Simulation summary

β-CrPO₄ by r2SCAN+U shifted to the HSE06 gap → long-wavelength refractive index 1.85, optical permittivity ε_opt 3.42, n(589 nm) 1.88, double refraction at long wavelengths 0.063, optical anisotropy Δn (589 nm) 0.065, constringence 40